Simulation summary

When FeKSe₂ [#36] is calculated with r²SCAN, the largest site-resolved magnetic moment is 3.51 μ_B, the magnetisation μ_0M is 0.00 T and the ferromagnetic stabilization energy relative to the lowest competing magnetic order is -397 meV per magnetic atom. In the lab, FeKSe2 (C2/c) shows an ordered moment of 3 μB (for Fe, moment perpendicular to chain).
When Cl₆Fr₄Mn [#167] is calculated with r2SCAN+U+rVV10, the volume per atom is 36.3 Å3/atom.
We ran r2SCAN+rVV10 on IrS₃Sc [#2] and found that its E_f is -1.32 eV atom⁻¹.
We ran r²SCAN on the (10-11) surface of Ge2V3S6 [R-3] and found that its surface energy is 0.54 J m-2.
We ran r2SCAN+U on La2Mo2O7 [I41/a] and found that its shear modulus μ is 80 GPa and its Young modulus is 211 GPa.
When dithorium triselenide [#115] is calculated with r²SCAN, the net magnetic moment μ is 0.00 μB per atom.
When AlN₅Zr₃ [#62] is calculated with r²SCAN, the volume per atom is 12.8 Å3/atom.
We ran r²SCAN on Au₂O₅PtZr [#6] and found that its E_f is -1.39 eV atom⁻¹.